r2SCAN meta-GGA run on Fe2P-type Pd2Ge, point defect Bi_{Ge} (site 1 of 2), doped with 11.1% bismuth finished: electronic density of states near the Fermi level (within about 0.4 eV) = 0.208 states/eV per atom
GGA-PBEsol run on TaRu3 (space group P63/mmc, no. 194), point defect V_{Ta}^0, cell size N_atoms = 24 finished: electronic density of states near the Fermi level (within about 0.4 eV) = 1.132 states/eV per atom
r2SCAN meta-GGA run on RhCo2Ni3Al6 (space group P4mm, no. 99) finished: electronic density of states near the Fermi level (within about 0.4 eV) = 0.399 states/eV per atom, spin polarization near E_F = 6.87 %, maximum site-projected spin moment = 0.698 Bohr magnetons
r2SCAN+SOC run on La4PtSeTeS (space group Imma, no. 74) finished: electronic density of states near the Fermi level (within about 0.4 eV) = 0.672 states/eV per atom